Computed values

strontium nitride fluoride (R3̄m), at 300 K | DFT (r2SCAN) | wavenumber below which modes carry 50% of the heat in a polycrystal with 100 nm grains 89 cm-1 | wavenumber below which modes carry 90% of the heat in a polycrystal with 100 nm grains 329 cm-1
AgCu(SeO4)2 (P-1), at 300 K | DFT (r2SCAN) | wavenumber below which modes carry 50% of the heat in a polycrystal with 100 nm grains 59 cm-1 | wavenumber below which modes carry 90% of the heat in a polycrystal with 100 nm grains 191 cm-1
ScPSe₂S₂ (P1̄), at 600 K | r²SCAN+rVV10 | wavenumber below which modes carry 50% of the heat in a polycrystal with 100 nm grains 40 cm-1 | wavenumber below which modes carry 90% of the heat in a polycrystal with 100 nm grains 116 cm-1
EuAl2Se4 (Cccm), at 300 K | r²SCAN+rVV10 | wavenumber below which modes carry 50% of the heat in a polycrystal with 100 nm grains 59 cm-1 | wavenumber below which modes carry 90% of the heat in a polycrystal with 100 nm grains 188 cm-1